Computed values

reaction Al(CH3)2Cl* → Al(CH3)2* + Cl* on Al-terminated γ-TiAl(110) precovered with 17.5 Al per nm², supercell area of 1.37 nm² by harmonic transition-state theory on optB88-vdW//rev-vdW-DF2 (remark: the same calculation in rev-vdW-DF2 missed its lab check on clean surfaces' barriers; may be too fast, as any rise to the separated fragments isn't counted) => log10 of the reaction probability per collision from the gas (300 °C) 0.0
amorphous Ga-Zn mixed oxide with a molar Ga-to-Zn ratio of 1:1, Ga atom (neighbours O at 1.83, 1.84, 1.86 and 1.95 Å; nearest metal Zn at 2.77 Å; 4.62 Å from the defect) at an O vacancy holding one H (charge 0; as H on metal; the missing O was bonded to 1 Ga and 2 Zn; nearest metals Ga at 1.7 Å, Zn at 2.0 Å, Zn at 2.1 Å, Ga at 2.9 Å and Zn at 3.3 Å) by HSE06 on r2SCAN geometries (remark: a learned potential made the glass; it may ionize in a larger cell; this form is never the stable one in HSE06) => net s spin on the atom (in its PAW sphere) 0.004 electrons, net p spin on the atom (in its PAW sphere) 0.002 electrons, net d spin on the atom (in its PAW sphere) 0.000 electrons
amorphous InGaZnO_x (In/Ga/Zn molar ratio 2/3/1), O atom (bonded to 3 Ga; 3.96 Å from the defect) at interstitial H (charge +1; as a hydroxyl; nearest metals Ga at 2.3 Å, Zn at 2.5 Å, In at 2.6 Å, Ga at 3.0 Å and In at 3.2 Å) by r²SCAN (remark: such values missed their lab check; a learned potential made the glass) => quadrupole coupling C_Q of ¹⁷O 5.23 MHz, field-gradient asymmetry η 0.12
gaseous OsH3, name: osmium trihydride by binary-encounter-Bethe (BEB) theory on G0W0 levels//ωB97X-D3(BJ) (remark: not checked against measurements) => total electron-impact ionization cross section at 10 eV 0.433 Å², total electron-impact ionization cross section at 12 eV 1.12 Å², total electron-impact ionization cross section at 15 eV 2.70 Å², total electron-impact ionization cross section at 20 eV 4.92 Å², total electron-impact ionization cross section at 30 eV 7.38 Å², total electron-impact ionization cross section at 50 eV 8.86 Å²
second transition state in the aqueous cleavage of the Si-O bond of Si(OH)2-O in the ring Si(OH)2O(SiH2O) (a cluster model of strained SiO2) by HF with H3PO4, 3 further explicit waters, etchant at 1 mol/L, its parts already together, associative path; at this point: Si-O breaks and H transfer by B3LYP-D4/C-PCM => Si-O distance (bond to the leaving group) 1.987 Å, magnitude of the imaginary frequency 403 cm-1
reaction ScCp2Cl(g) + 19/4 [AlH(CH3)2]2(g) → Al3Sc(s) + 2 AlCp(g) + 7/2 Al(CH3)3(g) + AlCl(g) + 1/2 H2(g) + 17/2 CH4(g) by optB88-vdW//rev-vdW-DF2 (remark: this method missed its lab check, putting depositions too far uphill) => electronic reaction energy 2.49 eV, reaction free energy with each gas at 1 bar (200 °C) -2.98 eV, reaction free energy with each gas at 1 bar (300 °C) -4.16 eV, reaction free energy with each gas at 1 bar (400 °C) -5.30 eV
Ti2CN [I4_1/amd], Bi diffusion via vacancies, ordered-alloy cell, substitutional defect at Ti as a complex with a Ti monovacancy by r²SCAN (remark: this method missed its lab check; diffusion in real samples may be far faster) => activation energy of diffusion with equilibrium vacancies (against bulk Ti) 9.47 eV
a-InGaZnO4 (6.9 OH/nm²), band of the rock of CH3 bonded to Al (the lower in wavenumber of 2 such; 2 modes per cell) at the reacting site before the step O-H* + O-AlMe2* → (O)2AlMe* + CH4 (earlier: AlMe3 monomer binds at O-H and loses Me as CH4), 1.2 nm² surface cell by GGA-PBEsol (remark: such values missed their lab check in r2SCAN+rVV10; one small patch, and a learned potential made the glass) => harmonic wavenumber (intensity-weighted mean) 581 cm-1
α-cristobalite SiO2(101) surface with a single-silanol density of 4.9 nm⁻², reaction O-SbCl2* + H2O + H2O → O-SbCl(OH)* + HCl + H2O (co-reactant's ligand exchange; following O-H* + SbCl3 → O-SbCl2* + HCl; the grafted Sb is bonded to one O of the surface), 1.63 nm² supercell by transition-state theory on HSE06-D3(BJ)//r2SCAN+rVV10 (remark: r2SCAN+rVV10 missed its lab check on barriers; the products lie above the transition state; the saddle may be that of another motion) => log10 of the rate constant of crossing the barrier in s⁻¹ (from the adsorbed state, 100 °C) 3.2, log10 of the rate constant of crossing the barrier in s⁻¹ (from the adsorbed state, 200 °C) 4.9, log10 of the rate constant of crossing the barrier in s⁻¹ (from the adsorbed state, 300 °C) 6.1, log10 of the rate constant of crossing the barrier in s⁻¹ (from the adsorbed state, 400 °C) 6.9
F-terminated Si(100)-(2×1) (one F per dimer atom), one impact of a neutral 5 eV Cl atom, 0° incidence (along the normal), aimed 0.1 Å from the top Si atom, passing an F 1.5 Å above the top at 0.59 Å and an Si at the top at 0.10 Å, slab temperature 0 K by r2SCAN molecular dynamics (remark: one trajectory, not a mean) => kinetic energy of the atoms that stay (at the run's end, after 390 fs) 3.08 eV, gain in potential energy (at the run's end, after 390 fs) 0.99 eV, energy carried off by the damping that stands for the surrounding solid (at the run's end, after 390 fs) 1.02 eV
ferroelectric LiTaO3 [R3c], interstitial Fe by r2SCAN with HSE06 band edges (remark: a lower state may be missing; less sure for a partly filled d or f shell; a charge may not be stable; an unsure finite-size correction; the carriers may be the host's own; the host's gap is unsure; the guest may have taken a host atom's site) => transition level above valence band (+6/+5) 0.16 eV, transition level below conduction band (+6/+5) 5.28 eV
amorphous In-Ga mixed oxide with a molar In-to-Ga ratio of 1:5, O atom (of a hydroxyl; neighbours Ga at 1.90 Å (which has 4 O), Ga at 2.06 Å (5 O); H at 0.977 Å; 0.98 Å from the defect) at interstitial H (charge +1; as a hydroxyl; nearest metals Ga at 2.4 Å, Ga at 2.6 Å, Ga at 2.9 Å, Ga at 2.9 Å and In at 3.1 Å) by HSE06 on r2SCAN geometries (remark: such values missed their lab check; a learned potential made the glass; includes a lasting rearrangement of the glass) => quadrupole coupling C_Q of ¹⁷O 6.52 MHz, field-gradient asymmetry η 0.56
amorphous In-Ga-Zn oxide (In:Ga:Zn = 1:4:1), Ga atom (neighbours O at 1.81, 1.86 and 1.87 Å; H at 1.63 Å; nearest metal Ga at 2.95 Å; 1.63 Å from the defect) at an O vacancy holding one H (charge +1; as H on metal; the missing O was bonded to 3 Ga and 1 Zn; nearest metals Ga at 1.8 Å, Ga at 2.0 Å, Ga at 2.4 Å, Zn at 2.6 Å and Ga at 3.6 Å) by HSE06 ΔSCF on r2SCAN geometries (remark: not checked against measurements; a learned potential made the glass; without the cell's charged background, about 0.2 eV higher per unit of positive charge) => core-level Ga 2p binding-energy shift (relative to its element's mean in the defect-free film) 0.03 eV
corundum (aluminum oxide), Zn_{Al}-H_{i} associate, charge +2, spin 1, about C1 symmetry, nucleus: O with 4 Al at 1.87 to 2.02 Å, 2.49 Å from the atom with the most spin by HSE06 => principal ¹⁷O hyperfine value (smallest in size) 1.82 MHz, principal ¹⁷O hyperfine value (middle in size) 1.85 MHz, principal ¹⁷O hyperfine value (largest in size) -30.8 MHz, core-polarization part of the isotropic ¹⁷O hyperfine coupling 8.98 MHz
amorphous InGaZnO_x (In/Ga/Zn molar ratio 1/3/6), In atom (neighbours O at 2.09, 2.09, 2.16, 2.24, 2.24 and 2.29 Å; nearest metal Ga at 3.02 Å; 4.97 Å from the defect) at an O vacancy with one H 2.3 Å away (charge 0; as H on metal; the missing O was bonded to 1 Ga and 2 Zn; the metals nearest to the vacant site are Ga at 1.7 Å, Zn at 1.8 Å, Zn at 2.2 Å, Zn at 2.6 Å and Ga at 3.2 Å) by r²SCAN (remark: not checked against measurements; a learned potential made the glass; this method's Ga and In couplings were 30 to 70% too small in two measured radicals; the isotropic part lacks core polarization; this form is never the stable one in HSE06) => isotropic ¹¹⁵In hyperfine coupling 101 MHz, principal ¹¹⁵In hyperfine value (smallest in size) 99.0 MHz, principal ¹¹⁵In hyperfine value (middle in size) 99.0 MHz, principal ¹¹⁵In hyperfine value (largest in size) 107 MHz
GaN(10-10), with one NH2 on each top Ga and one H on each top N, band of the rock of NH2 bonded to Ga and Hf (one mode per cell) at the reacting site after the step N-H* + HfCl4 → N-HfCl3* + HCl, 1.0 nm² cell by rev-vdW-DF2 (remark: not checked against measurements; the product may have lower forms) => infrared intensity (per cell, field normal to the surface) 5.9 km/mol
gaseous Sb(NH2)2, name: diamidoantimony by G0W0@ωB97X-D3(BJ)//ωB97X-D3(BJ) (remark: not checked against measurements) => binding energy of occupied level 13 (counted from the highest, with levels of like energy grouped) 25.9 eV, binding energy of occupied level 14 (counted from the highest, with levels of like energy grouped) 26.5 eV
zinc-blende ZnSe [F-43m], N on Se's site next to a vacancy of Zn, charge -2, C3v symmetry, atom: the defect's N, with 3 Zn as neighbours by r²SCAN => on-site force constant (stiffest axis, with all other atoms held) 14.7 eV/Å², on-site force constant (middle axis, with all other atoms held) 14.7 eV/Å², on-site force constant (softest axis, with all other atoms held) 4.57 eV/Å²
W(110)/a-HfO2/W(110) stack with 6.2 extra O atoms per nm², Hf atom (bonded to 6 O at 2.05 to 2.42 Å and 1 N at 2.10 Å; bonded to the added N; 3.0 Å into the amorphous HfO2 from the electrode's outer plane) at N on O's site (1.3 Å outside the electrode's outer plane) in a stack by r2SCAN ΔSCF (remark: atoms' shifts narrowly missed their lab check; one small model of the interface; the stack has a lower, rebuilt form; without the defect, a final state screened by an electron from the metal, up to 1 eV under the poorly screened one; a final state screened by an electron from the metal, up to 1 eV under the poorly screened one; the frozen core made Hf's shifts 21% too large in test molecules) => core-level Hf 4f binding-energy shift (relative to the same atom without the defect) -0.33 eV
wurtzite Al0.86Sc0.14N(0001) film sandwiched between N-terminated TaN(111) electrodes under short-circuit conditions, thickness 8 cation layers, zigzag-chain ordering of the minority cation, B1-TaN strained to the film's in-plane lattice, single domain, abrupt interfaces, P pointing from the first layer to the last by r2SCAN+rVV10 (remark: not checked against measurements; an electrode reconstructed) => mean cation Bader charge in cation plane 1 2.32 e, mean cation Bader charge in cation plane 2 2.32 e, mean cation Bader charge in cation plane 3 2.32 e, mean cation Bader charge in cation plane 4 2.32 e, mean cation Bader charge in cation plane 5 2.32 e, mean cation Bader charge in cation plane 6 2.32 e
reaction 9 Cu(dmap)2(g) + 15 [AlH(CH3)2]2(g) → Cu9Al4(s) + 18 Al(dmap)(CH3)2(g) + 8 Al(CH3)3(g) + 15 H2(g), dmap: 1-dimethylamino-2-propoxide by r2SCAN+rVV10//rev-vdW-DF2 (remark: this method missed its lab check, putting depositions too far uphill) => electronic reaction energy -35.75 eV, reaction free energy with each gas at 1 bar (200 °C) -46.19 eV, reaction free energy with each gas at 1 bar (300 °C) -48.22 eV, reaction free energy with each gas at 1 bar (400 °C) -50.28 eV
Si3H8* dissociation to SiH3SiHSiH3* + H* on the (111) face of Si-terminated CoSi2 carrying 3.6 CO per nm², supercell area of 1.12 nm² by RPBE//rev-vdW-DF2 (remark: any barrier to entering the layer is left out) => energy of the transition state relative to the gas-phase reactant 1.14 eV
glassy In2O3, In atom (bonded to 6 O; 2.05 Å from the defect) at an O vacancy (charge +2; the missing O was bonded to 3 In; nearest metals In at 2.1 Å, In at 2.2 Å, In at 2.4 Å, In at 2.8 Å and In at 3.3 Å) by HSE06 on r2SCAN geometries (remark: such values missed their lab check, which had only other elements; a learned potential made the glass) => quadrupole coupling C_Q of ¹¹⁵In -178 MHz
amorphous SiO2 with an amorphous Al2O3 overlayer, Al atom (bonded to 4 O at 1.73 to 1.85 Å; 2.3 Å from the defect's centre; 3.6 Å into the amorphous Al2O3 from the interface) at an O vacancy (charge 0; 5.2 Å into the amorphous Al2O3 from the interface) in a stack by r2SCAN ΔSCF on HSE06 geometries (remark: atoms' shifts narrowly missed their lab check; one small model of the interface; the frozen core made Al's shifts 12% off in test molecules) => core-level Al 2p binding-energy shift (relative to the same atom without the defect) -0.44 eV